compound, system, method, remark, electronic DOS in a window of about ±0.2 eV centered on the Fermi energy [states/eV per atom]
NdTe (neodymium monotelluride), "thin (001)-oriented layer, film thickness ~10 Å", DFT-PBEsol, doubtful, 3.330